DFT-r2SCAN gives YPt2CuSi2 [#164] (remark: metallic, and in good metals electrons carry most of the heat) a bulk over shear modulus of 5.20, a longitudinal sound speed of 4.33 km/s, a transverse sound speed of 1.70 km/s, a mean sound speed of 1.92 km/s, a Debye temperature of 224 K and a minimum lattice thermal conductivity of 0.66 W/(m K).